DFT results

* LiHg2TlSe2S2 [C2]: PBEsol formation energy -0.41 eV per atom
* Zr2Mo [C2/m]: PBEsol volume 19.4 Å³ per atom
* BeZn5S4Te2 [Cm]: OFR2 calculated smallest direct gap 1.167 eV
* MgYCu$_4$ intermetallic [No. 216]: PBEsol volume 15.0 Å³ per atom
* Zr$_2$Fe$_2$Al intermetallic [No. 71], +1.5% axial strain in the [100] direction: LDA density of states within about 0.2 eV of the Fermi level 0.758 states/eV per atom
* tin selenide Sn$_4$Se$_5$ [No. 87]: MACE-MPA-0 (machine-learned potential) lowest optical phonon at the zone centre (negative if imaginary) 36.49 cm⁻¹
* Mg$_2$Ti$_3$Ag intermetallic [No. 123]: vdW-DF2 magnetic moment 0.24 μB per atom
* titanium niobium silicide TiNbSi$_4$ [No. 22]: rev-vdW-DF2 calculated band gap 0.00 eV
* ZrHfLu$_2$N$_2$O$_4$ [No. 5]: r2SCAN+D3(BJ) calculated band gap 2.97 eV
* Rh$_2$Sn$_3$Pb intermetallic [No. 42]: HSE06 bulk modulus 118 GPa
* titanium telluride TiTe$_3$ [No. 11], at p = 8 GPa: HSE06+D3(BJ) calculated band gap 0.00 eV
* Zn$_4$Mg$_2$SSe$_2$Te$_3$ [No. 6]: PBEsol (remark: doubtful) static dielectric constant 10.1